Formula  System  Method  Remark  Phonon frequency at 50% cumulative lattice thermal conductivity [THz]  MFP below which phonons contribute 50% of the lattice thermal conductivity [nm]
zinc-blende SiC  interstitial nitrogen, 1 × 10²⁰ cm⁻³ neutral defects, each with 1 unpaired spin, at 300 K within the RTA  PBEsol (partly with r2SCAN force constants) + T-matrix and Boltzmann transport  the same calculation in r2SCAN missed its lab check; leaves out scattering by the defect's spin or reorientation; may not be converged in the phonon mesh; from a small supercell, whose images affect the defect strongly; rough, as its distortion may be an artifact of one k-point  2.6  910